Ba₅P₂OSe (space group P4/mmm)
functional: r²SCAN
heat of formation: -1.78 eV atom⁻¹

CaIn₂BaCl₆ (space group R3)
functional: PET-OMAD-S (machine-learned potential)
heat of formation: -1.78 eV atom⁻¹

La₂S₂HF (space group P6̄m2)
functional: r²SCAN
heat of formation: -2.65 eV atom⁻¹

C₅H₅F₃GaN (space group P2₁/c)
functional: rVV10
heat of formation: -0.77 eV atom⁻¹

HfV₄C₄P (space group I4/mmm)
functional: SCAN+rVV10
remark: doubtful: it includes the strain energy of another functional's geometry
heat of formation: -0.26 eV atom⁻¹

Mg₂CdPbSeTe₃ (space group Pm)
functional: PBEsol
heat of formation: -0.58 eV atom⁻¹

FrNa₂Ag₃Sb₂ (space group R3̄m)
functional: HSE06
heat of formation: -0.35 eV atom⁻¹

KCNO (space group Pbcm)
functional: PBEsol
heat of formation: -1.01 eV atom⁻¹